## CaAl₂Si₃O₁₀ in Cc, monoclinic
DFT (r2SCAN) results
calcium electric field gradient (Vzz): -2.24 ×10²¹ V/m²
asymmetry parameter η of the Ca EFG tensor: 0.76
magnitude of the Ca quadrupole coupling constant: 2.21 MHz
highest Ca NQR frequency: 0.444 MHz